Calculations on an As dangling bond (backed by two Ga) near the interface of Al2O3 on As-terminated GaAs(001) (0.7 Å into the GaAs from interface 1, the upper As-terminated (001) face of GaAs against Al2O3, total charge 0, reaction: As-H → H in one of that atom's back bonds) with HSE06 (remark: one path at one site in one model; the bonds that change differ from those named; not checked against measurements) yield a forward activation energy of 1.69 eV.
With DD-PBE0, we obtain for interstitial hydrogen in amorphous indium tungsten zinc oxide (In:W:Zn = 3:1:2) (model 2 (155 atoms/cell)) (remark: a learned potential made the glass; not checked against measurements) a thermodynamic transition level (+1/-1) below E_C (most favorable site per charge state, only hydride configurations at q = -1) of 0.08 eV and an E_CBM − ε(+1/-1), each charge state in its own ground-state site of 0.59 eV.
Calculations on the etch step (*O)3SiF + CHF3(g) → (*O)2SiF2 + *OCHF2 (CHF3 breaking the Si-O back bond) on non-crystalline SiO2 bearing 4.1 fluorine atoms per nm² (at the silicon atom that originally has one 1.56 Å Si-F bond and 1.61, 1.62 and 1.64 Å Si-O bonds, losing the 1.64 Å bond, 1.45 nm² per cell) with transition-state theory on r²SCAN+rVV10 (remark: this method missed its lab check on barriers; a lower path may exist; one patch of a glass that a learned potential made; one site of one small amorphous model; the surface is metastable, as it has a lower form) yield a decadic logarithm of the barrier-crossing frequency per vacant site in s⁻¹ from the gas at 1 Torr and 25 °C of -40.0, a decadic logarithm of the barrier-crossing frequency per vacant site in s⁻¹ from the gas at 1 Torr and 250 °C of -22.0, a decadic logarithm of the barrier-crossing frequency per vacant site in s⁻¹ from the gas at 1 Torr and 600 °C of -12.1, a log10 of the rate constant in s⁻¹ for passage from the adsorbed state through the TS at 25 °C of -35.6, a log10 of the rate constant in s⁻¹ for passage from the adsorbed state through the TS at 250 °C of -15.1 and a log10 of the rate constant in s⁻¹ for passage from the adsorbed state through the TS at 600 °C of -4.2.
With optB88-vdW//rev-vdW-DF2, we obtain for the reaction AlH(CH3)2* → AlH(CH3)* + CH3* on Al/Ni-terminated NiAl(110) precovered with 5.3 CH3 per nm² (0.94 nm² cell) (remark: the same calculation in rev-vdW-DF2 missed its lab check on clean surfaces' barriers) an activation energy from the adsorbed reactant of 0.55 eV, a reverse E_a relative to isolated adsorbed products of 0.13 eV, an E_TS relative to the gas-phase reactant of -1.39 eV and a transition-state energy relative to that on the clean surface, both referenced to the gas phase of -0.10 eV.
With rev-vdW-DF2, we obtain for HCHO on Cl-precovered Mo(110) (8.9 Cl/nm²) (1.12 nm² surface supercell) (remark: the layer rearranges into a higher form than its reference, and a lower one may exist) a shortest adsorbate-to-substrate C–Mo bond distance of 2.17 angstrom, a shortest adsorbate-to-substrate O–Mo bond distance of 2.10 angstrom, an intramolecular C–H bond length of the adsorbed species of 1.09 angstrom and an intramolecular C–O bond length of the adsorbed species of 1.43 angstrom.
With rev-vdW-DF2//r²SCAN+rVV10, we obtain for the reaction Ni(PF3)4* → Ni(PF3)4(g) at the added Ni atom (originally bonded to 3 Ni) on Ni(111) with an adatom (surface unit cell of 1.30 nm²) (remark: not checked against measurements; a state may be metastable) a desorption energy (E_des) of the etch product of 0.45 eV.
With r²SCAN+rVV10, we obtain for a 6-atom Pt cluster on monolayer MoSe2 (lowest flat-lying form) a minimum intra-cluster Pt-Pt bond length of 2.49 angstrom, a d_min to surface Se of 2.37 angstrom, a Q_Bader of the cluster of -0.33 e, a net Hirshfeld spin moment of the cluster of 0.1 Bohr magnetons and an E_adh (vs. isolated cluster at its as-adsorbed geometry, positive if bound) of 4.05 eV.
Calculations on a Ga dangling bond (backed by three N) near the interface of SiO2 on the polar faces of Al0.25Ga0.75N (0.6 Å into the Al0.25Ga0.75N from interface 1, the metal face, (0001), of Al0.25Ga0.75N against SiO2, total charge 0, reaction: Ga-H → bare Ga + H on a nearby anion) with r2SCAN (remark: one path at one site in one model; the end is hardly a minimum; the products have a lower arrangement; not checked against measurements) yield an activation energy of the reverse reaction of 0.01 eV and a reaction energy of 1.96 eV.
With r²SCAN with HSE06 band edges, we obtain for a Co-on-Ga substitution in luzonite Ga0.75Al0.25As (ordered alloy, at the chemical-potential limit that minimizes the defect formation energy, μ_Co = -0.17 eV and μ_Ga = -0.56 eV referenced to the elements) (remark: not converged with the cell's size; not checked against measurements) an E_f(q = 0, E_F = E_VBM) of 1.72 eV.
With r²SCAN on HSE06 geometries, we obtain for Fe on Ga's site next to Li on Ga's site in wurtzite GaN (space group P63mc) (charge -2, spin 5/2, about Cs symmetry, nucleus: Ga with 4 N at 1.93 to 1.96 Å, 3.21 Å from the atom with the most spin, mean of 2 alike) (remark: the isotropic part lacks core polarization; in a test radical the isotropic part was over 25% off the all-electron value) a ⁶⁹Ga isotropic hyperfine coupling of 8.94 MHz and an axial hyperfine coupling constant b of ⁶⁹Ga (with A∥ = a + 2b) of 0.87 MHz.
With r2SCAN, we obtain for nitrogen on the silicon site near the Si2N2O/silicon(001) interface (3.9 Å on the silicon side of interface no. 1) (remark: one site in one model; shallow levels aren't counted) a stable charge state at the Si VBM of 0.00 e and a q(E_F = E_C), Si of -1 e.
With optB88-vdW//rev-vdW-DF2, we obtain for CO loss from RuCl2(CO)3* to give RuCl2(CO)2* and CO* on Ru(0001) with a pre-existing adlayer of 7.9 CO per nm² (1.02 nm² surface supercell) (remark: the same calculation in rev-vdW-DF2 missed its lab check on clean surfaces' barriers) an activation energy from the adsorbed reactant of 0.53 eV, an E_TS relative to the gas-phase reactant of -1.84 eV and a transition-state energy relative to that on the clean surface, both referenced to the gas phase of 2.70 eV.